DFT results

Task: estimate the harmonic transition-state theory on r2SCAN+rVV10//rev-vdW-DF2 result for the reaction Ti(N(CH3)2)2Cl2* + AlCl3* → Ti(N(CH3)2)2Cl* + AlCl4* on Al-terminated Al3Ti(110) (remark: the same calculation in rev-vdW-DF2 missed its lab check on barriers; further bonds break past the saddle).
Answer: base-10 logarithm of the per-site forward rate constant in s⁻¹ at 200 °C and unit coverages 5.5, base-10 logarithm of the per-site forward rate constant in s⁻¹ at 300 °C and unit coverages 6.9, base-10 logarithm of the per-site forward rate constant in s⁻¹ at 400 °C and unit coverages 7.8 and log10(k_rev/s⁻¹) at 300 °C, per site at unit coverages 9.9

Task: estimate the harmonic transition-state theory on rev-vdW-DF2 result for NH3* → NH2* + H* on Ir(211) (remark: this method missed its lab check on barriers).
Answer: lg(k_fwd/s⁻¹) at 200 °C 4.3, lg(k_fwd/s⁻¹) at 300 °C 5.8, lg(k_fwd/s⁻¹) at 400 °C 6.8, log10(k_rev/s⁻¹) at 300 °C, per site at unit coverages 0.1 and log10 of the reactive sticking probability at 300 °C 0.0

Q: What does harmonic transition-state theory on rev-vdW-DF2 give for the reaction SiHF* → SiH* + F* on Mo/Si-terminated tetragonal MoSi2(110) (remark: this method missed its lab check on barriers)?
A: The lg(k_fwd/s⁻¹) at 200 °C is 4.2, the lg(k_fwd/s⁻¹) at 300 °C is 5.7, the lg(k_fwd/s⁻¹) at 400 °C is 6.8 and the log10(k_rev/s⁻¹) at 300 °C, per site at unit coverages is 7.8.

Task: estimate the harmonic transition-state theory on rev-vdW-DF2 result for the reaction SiH2OC(CH3)(CHC(CH3)(O))* → SiHOC(CH3)(CHC(CH3)(O))* + H* on Ru/Si-terminated CsCl-type RuSi(110) (remark: this method missed its lab check on barriers).
Answer: lg(k_fwd/s⁻¹) at 200 °C 9.3, lg(k_fwd/s⁻¹) at 300 °C 10.0, lg(k_fwd/s⁻¹) at 400 °C 10.6 and log10(k_rev/s⁻¹) at 300 °C, per site at unit coverages 10.7

Q: What does harmonic transition-state theory on rev-vdW-DF2 give for the elementary step CHNH* → CH* + NH* on Si-terminated PtSi(011) (b < a < c setting) (remark: this method missed its lab check on barriers)?
A: The lg(k_fwd/s⁻¹) at 200 °C is -8.3, the lg(k_fwd/s⁻¹) at 300 °C is -4.6 and the lg(k_fwd/s⁻¹) at 400 °C is -1.9.

Task: estimate the harmonic transition-state theory on optB88-vdW//rev-vdW-DF2 result for the reaction TaH* + H* → Ta* + H2* on Si-terminated TaSi2(10-12) (remark: the same calculation in rev-vdW-DF2 missed its lab check on barriers; the surface itself rearranges).
Answer: base-10 logarithm of the per-site forward rate constant in s⁻¹ at 200 °C and unit coverages 0.2, base-10 logarithm of the per-site forward rate constant in s⁻¹ at 300 °C and unit coverages 2.5 and base-10 logarithm of the per-site forward rate constant in s⁻¹ at 400 °C and unit coverages 4.0

Task: estimate the harmonic transition-state theory on RPBE//rev-vdW-DF2 result for the reaction Ru(CH2CHCH2)2(cod)* → Ru(CH2CHCH2)(CH2CCH2)(cod)* + H* on Ru(0001) (cod: 1,5-cyclooctadiene) (remark: it probably has a faster way to split; the reactant is unbound in this method, so this means little).
Answer: lg(k_fwd/s⁻¹) at 200 °C 3.8, lg(k_fwd/s⁻¹) at 300 °C 5.4 and lg(k_fwd/s⁻¹) at 400 °C 6.5

Q: What does harmonic transition-state theory on optB88-vdW//rev-vdW-DF2 give for the reaction Mo((CH3)3CN)2Cl2* + BH2* → Mo((CH3)3CN)2Cl* + BH2Cl* on Mo(110) (remark: the same calculation in rev-vdW-DF2 missed its lab check on barriers)?
A: The base-10 logarithm of the per-site forward rate constant in s⁻¹ at 200 °C and unit coverages is 1.7, the base-10 logarithm of the per-site forward rate constant in s⁻¹ at 300 °C and unit coverages is 3.5, the base-10 logarithm of the per-site forward rate constant in s⁻¹ at 400 °C and unit coverages is 4.8 and the log10(k_rev/s⁻¹) at 300 °C, per site at unit coverages is 11.2.